Within r²SCAN+rVV10, anatase TiO$_2$ (112) (bulk I41/amd, free-standing slab, 6 cation layers) (double-sided HCl adsorption, 1 per side per 29 Å² cell) (remark: not checked against measurements) is found to have a surface energy (mean of both faces, relative to the crystal and free HCl at 0 K) of 0.45 J/m² and an energy change from the bare film (per HCl taken up, negative if favorable) of -1.326 eV.
a thermal ALD recipe for IrSi (pulse order: Ir(CH$_2$CHCH$_2$)$_3$, SiH$_3$N(CH$_3$)$_2$) on IrSi(011) with Si surface termination (b < a < c cell) (doses: 10 Pa for 2 s then 100 Pa for 10 s, with 5 s purges) was studied in a mean-field microkinetic model on optB88-vdW//rev-vdW-DF2 (worse than guessing on published processes) (remark: this model missed its lab check; growth from the precursor alone may be false; the model has no sink for the precursor's carbon, so any that stays limits growth; unlimited, CVD-like growth from an endless supply of gas, off the film's composition, with solid C favoured), where its net Ir growth per cycle (300 °C) equals 8.7 atoms/nm², its net Si growth per cycle (300 °C) equals 14 atoms/nm², its net Ir growth per cycle (400 °C) equals 120 atoms/nm² and its net Si growth per cycle (400 °C) equals 200 atoms/nm².
The point defect As$_\text{Zn}$ in wurtzite zinc(II) oxide (charge +2, spin 1/2, about C3v symmetry, nucleus: O with 4 Zn at 1.96 to 2.03 Å, 3.1 Å from the atom with the most spin) was studied in HSE06 (remark: this charge is never the stable one), where its net p spin on the atom (in its PAW sphere) equals 0.009 electrons.
the gas-phase dissociative electron attachment e⁻ + MoCl2(CO)2 → MoCl(CO)2 + Cl⁻ was studied in r²SCAN-D4//ωB97X-D3(BJ) (remark: not checked against measurements; a ground state's spin is unsure), where its thermochemical threshold energy at 0 K equals 0.63 eV.
Within r²SCAN+rVV10, a pseudomorphic Re film on Pd(100) (1-monolayer film) (remark: the slab's magnetism may be an artefact) is found to have a work function of 5.54 eV, a shortest distance from the first layer to substrate Pd of 2.66 Å, a Bader charge per atom of the first layer of 0.22 e, a magnitude of the top layer's Hirshfeld spin moment per atom of 0.04 μB and a top layer's d-band centre relative to the Fermi level of -0.88 eV.
Within r²SCAN-D4//ωB97X-D3(BJ), the gas-phase DEA reaction LuOCl + e⁻ → LuCl + O⁻ (remark: not checked against measurements) is found to have a thermochemical threshold energy at 0 K of 4.64 eV.
Within HSE06 ΔSCF on r²SCAN+rVV10 geometries, an S atom (in C2H5S; bonded to C, and to Hf of the surface; accepting an H bond from O) of reacted EtSH (split into C2H5S (on Hf) and H (on O)) on clean m-HfO$_2$($\bar{1}$11) (adsorbed at a surface density of 0.76 × 10¹⁴ per cm²) (remark: not checked against measurements; other products may be lower) is found to have a core-level S 2p3/2 binding-energy shift (relative to S bonded to H and C in gaseous EtSH) of -2.70 eV.
Within PBEsol ΔSCF on HSE06 geometries, an O atom (bonded to 1 H at 0.96 Å and 3 Hf at 2.13 to 2.64 Å; bonded to the added H; 2.9 Å into the amorphous HfO2 from the interface) at interstitial H (charge +1; 2.2 Å into the amorphous HfO2 from the interface) in a stack of HfO2 on Si(001) (remark: atoms' shifts narrowly missed their lab check; one small model of the interface) is found to have a core-level O 1s binding-energy shift (relative to the mean line inside the amorphous HfO2 without the defect) of 1.57 eV, an initial-state part of the O 1s shift (relative to the mean line inside the amorphous HfO2 without the defect) of 1.03 eV and a final-state (screening) part of the O 1s shift (relative to the mean line inside the amorphous HfO2 without the defect) of 0.54 eV.
Randomly placed P atoms on Rh sites in metallic rhodium (Rh) (Fm$\bar{3}$m) (5.8 defects per 100 lattice sites) was studied in LDA on PBEsol geometries, where its density of states at the Fermi level equals 1.2 states/(eV atom).
Within r²SCAN+rVV10//rev-vdW-DF2, the decomposition of chemisorbed or physisorbed CH$_3$N to surface-bound CH$_2$N and H on Co/Si-terminated CoSi(100) (remark: the same calculation in rev-vdW-DF2 missed its lab check; the slab's lower magnetic state isn't used) is found to have an activation barrier from the adsorbed reactant of 0.58 eV.
Within PBE0-D3(BJ)/SMD//B3LYP-D4, hydrolysis of the Al–O bond in the Al$_2$O$_3$ cluster model Al(OH)F(H$_2$O)-OAl(OH)$_2$(H$_2$O) by H2O in aqueous solution (neat H₂O, hydrolytic route, 3 added explicit H₂O) (remark: this method missed its lab check; the metal has fewer neighbors than in many solids, so may react far more easily than its film; the metal may hold too few waters; ωB97M-V's barriers on metals are below measured ones; forms with a further bridge, which can be much lower, were left out) is found to have a Gibbs energy barrier at 25 °C (largest rise from the reactants or any minimum reached first) of 32.7 kJ/mol and a log10 of the Eyring rate per bond in s⁻¹ (25 °C, in pure water) of 7.1.
Within RPBE on r²SCAN geometries, dissolved W in tantalum disilicide (TaSi$_2$) (P6$_2$22) (rich limits from the elemental reference phases or the onset of spontaneous vacancy formation, neglecting secondary compound phases) (remark: the same calculation in r2SCAN missed its lab check; this route is in doubt) is found to have an equilibrium activation energy of diffusion by Ta vacancies, from its most stable site (Ta-rich) of 8.29 eV and an equilibrium activation energy of diffusion by Ta vacancies, from its most stable site (Si-rich) of 6.95 eV.
An O atom (bonded to 3 In; 2.70 Å from the defect) at interstitial H (charge -1; as a hydroxyl; nearest metals Zn at 2.4 Å, Ga at 2.4 Å, Zn at 2.7 Å, In at 3.1 Å and In at 3.3 Å) in glassy InGaZnO$_4$ was studied in r2SCAN (remark: such values missed their lab check; a learned potential made the glass; metals trap two of the electrons, and in HSE06 such forms are almost never as stable as charge +1; includes a lasting rearrangement of the glass), where its quadrupole coupling C_Q of ¹⁷O equals 4.48 MHz and its field-gradient asymmetry η equals 0.16.
Within ωB97M-V//r²SCAN+rVV10 with a CCSD(T) cluster correction, the reaction O-H* + O-GaMe2* → (O)2GaMe* + CH4 (later ligand exchange; following O-H* + GaMe3 → O-GaMe2* + CH4; the grafted Ga is bonded to one O and one OH of the surface) on OH-covered a-SiO$_2$ with 4.1 OH nm⁻² (surface supercell of 1.45 nm²) (remark: not checked against measurements; one patch of a glass that a learned potential made) is found to have a reaction energy (to the separated products) of -0.12 eV, a reaction energy (to the adsorbed products, before desorption) of -0.24 eV and a desorption energy of the gaseous product of 0.13 eV.
Within HSE06, As-doped wurtzite GaN (2.08% anion substitution) (variable-cell relaxation to zero stress, Ga$_{48}$N$_{47}$As supercell) (remark: not checked against measurements) is found to have a lattice constant a of 3.201 Å and a lattice constant c of 5.207 Å.
Within r²SCAN+rVV10, the reaction Si2H6(g) → SiH3* + SiH3* (dissociative adsorption; the two halves go to facing atoms of two dimer rows) at whichever two nearby dimer atoms give the lowest path (bare Si and bare Si) on clean Si(001)-2×1 treated in a periodic cell of four dimers (surface supercell of 1.18 nm²) (remark: not checked against measurements) is found to have an adsorption energy before reaction (negative if bound) of -0.63 eV and a reaction energy (from the separated reactants to the product, at the best site found) of -2.58 eV.
A Cl atom (bonded to Si, and to W of the surface; one of 3 alike) of intact adsorbed SiHCl3 on bare W(110) surface (adsorbed at a surface density of 0.88 × 10¹⁴ per cm²) was studied in RPBE ΔSCF on r²SCAN+rVV10 geometries (remark: not checked against measurements; at best metastable, as a reacted form is lower), where its core-level Cl 2p3/2 binding-energy shift (relative to Cl bonded to Si in gaseous SiHCl3, after adding the adsorbate-free surface's work function) equals -1.10 eV.
wurtzite Al$_{0.75}$Sc$_{0.25}$N doped with 16.7% Y on the cation sites ((0001)-oriented film at -1% biaxial strain, single Al$_{28}$Sc$_{12}$Y$_8$N$_{48}$ special quasirandom structure) was studied in LDA (remark: not checked against measurements), where its lattice constant a equals 3.301 Å and its lattice constant c equals 5.043 Å.
Ru(EtCp)(dmpd) adsorbed on Ru(10-11) (dmpd: 2,4-dimethylpentadienyl) was studied in detailed balance with unit sticking on rev-vdW-DF2 (remark: this method missed its lab check on binding energies), where its log10 of the desorption rate constant in s⁻¹ (200 °C) equals -1.7, its log10 of the desorption rate constant in s⁻¹ (300 °C) equals 1.8 and its log10 of the desorption rate constant in s⁻¹ (400 °C) equals 4.1.
The point defect B$_\text{Mg}$ in B1 magnesia (charge 0, spin 1/2, about C3v symmetry, nucleus: Mg with 6 O at 2.03 to 2.12 Å and 1 B at 2.53 Å, 2.53 Å from the atom with the most spin, mean of 3 alike) was studied in HSE06 (remark: the isotropic part lacks core polarization), where its principal ²⁵Mg hyperfine value (smallest in size) equals -3.46 MHz, its principal ²⁵Mg hyperfine value (middle in size) equals -3.51 MHz and its principal ²⁵Mg hyperfine value (largest in size) equals -3.93 MHz.
Within PBEsol ΔSCF on r²SCAN+rVV10 geometries, a surface Co atom (bonded to 7 Si, and to C of the adsorbate; 0.5 Å below the adsorbate-free surface's top heavy atom) beside intact adsorbed acetylacetone (enol) on clean CoSi$_2$(111) with the surface stacking sequence Si/Co/Si (adsorbed at a surface density of 0.91 × 10¹⁴ per cm²) (remark: its lab check passed, but had no case like this) is found to have a core-level Co 2p3/2 binding-energy shift (relative to the substrate's own line) of -0.01 eV.
Within r²SCAN with HSE06 band edges + a hydrogenic model with r²SCAN's band mass, the point defect Zn$_\text{Ga}$ in CuAu-ordered Ga$_{0.5}$Al$_{0.5}$As (chemically ordered alloy) (remark: this method missed its lab check) is found to have a transition level above valence band (0/-1) of 0.04 eV and a transition level below conduction band (0/-1) of 1.81 eV.
An O atom (bonded to 3 Hf at 2.07 to 2.21 Å; 4.2 Å into the amorphous HfO2 from the electrode's outer plane) in a stack of HfO$_2$ (amorphous) contacted on both sides by TaN(001) was studied in LAK ΔSCF on r²SCAN geometries (remark: atoms' shifts narrowly missed their lab check; one small model of the interface; the oxide's binding energies are probably too high), where its core-level O 1s binding energy (from the Fermi level, calibrated to one measured line) equals 531.56 eV.
A Mo atom (bonded to 6 C) of intact adsorbed Mo(CO)6 on TaN(100) (cubic, clean, distorted) (adsorbed at a surface density of 0.65 × 10¹⁴ per cm²) was studied in RPBE ΔSCF on r²SCAN+rVV10 geometries (remark: its lab check passed, but had no case like this; the thin slab distorts; the surface is metastable, as it has a lower form; the slab is probably too thin, so it may be 0.4 eV off; its calibration, in a metal, may not carry over; less sure for a transition metal in a compound), where its core-level Mo 3d5/2 binding energy (from the Fermi level, calibrated to one measured line) equals 228.12 eV.
Within r2SCAN, the point defect Al$_\text{C}$ in 3C-silicon carbide (F$\bar{4}$3m) is found to have a Bader charge of the Al atom (defect charge +5) of 2.04 e, a Bader charge of the Al atom (defect charge +4) of 2.17 e, a Bader charge of the Al atom (defect charge +3) of 2.25 e, a Bader charge of the Al atom (defect charge +1) of 1.92 e, a Bader charge of the Al atom (defect charge 0) of 1.99 e and a Bader charge of the Al atom (defect charge -1) of 2.06 e.
a pair of neutral Ru and Rh atoms in vacuum (state: lowest found, energy reference: free atoms) was studied in scalar-relativistic CCSD(T) (remark: not checked against measurements), where its interaction energy (0.4 Å apart) equals 5478.7 eV, its interaction energy (0.45 Å apart) equals 3880.1 eV, its interaction energy (0.5 Å apart) equals 2842.9 eV, its interaction energy (0.6 Å apart) equals 1622.5 eV, its interaction energy (0.7 Å apart) equals 947.8 eV and its interaction energy (0.8 Å apart) equals 545.3 eV.
CHNH* decomposition to CH* + NH* on an Al-terminated γ-TiAl(110) slab was studied in RPBE//rev-vdW-DF2, where its activation barrier from the adsorbed reactant equals 0.37 eV.
Within r²SCAN+rVV10, the reaction Hf(NMe2)4 → C8H23HfN4* + H* (by C-H scission; Hf(NMe2)4 = tetrakis(dimethylamido)hafnium) at a full inhibitor layer of hexafluoroacetylacetone (enol) (bound by Hhfac → C5HO2F6* + ½ H2; 2.7 per nm²) on pristine Cu(111) (supercell area of 1.48 nm²) (remark: the inhibitors move aside, over an unknown barrier) is found to have a Bader charge of the reacting Cu atom at the transition state of 0.07 e, a Bader charge of the reacting C atom at the transition state of 0.58 e and a Bader charge of the reacting H atom at the transition state of -0.21 e.
the homogeneous gas-phase protolytic reaction between MoOF$_4$ and HI producing MoOF$_3$I and HF was studied in ωB97X-D3(BJ), where its reaction entropy at 298 K and 1 bar equals 9.7 J/(mol K) and its zero-point contribution to the reaction enthalpy equals 5.5 kJ/mol.
Within harmonic transition-state theory on r²SCAN+rVV10//rev-vdW-DF2, the decomposition of chemisorbed or physisorbed SiClF to surface-bound SiF and Cl on Ni/Si-terminated NiSi(111) (remark: the same calculation in rev-vdW-DF2 missed its lab check on barriers; no saddle, as the path falls straight to the products) is found to have a log10 of the forward rate constant in s⁻¹ (200 °C) of 10.5, a log10 of the forward rate constant in s⁻¹ (300 °C) of 10.9, a log10 of the forward rate constant in s⁻¹ (400 °C) of 11.1 and a log10 of the backward rate constant in s⁻¹ (300 °C, per site at unit coverages) of 2.7.
Within r2SCAN, the point defect As$_\text{i}$ in cubic scandium(III) oxide (remark: the guest may have taken a host atom's site) is found to have a Bader charge of the As atom (defect charge -3) of -1.49 e.
Within PBE0-D3(BJ)//ωB97X-D3(BJ), the gas-phase dissociative ionization e⁻ + CF3NO → CF3⁺ + NO + 2 e⁻ (parent molecule: trifluoronitrosomethane) is found to have a thermochemical threshold energy at 0 K of 10.65 eV.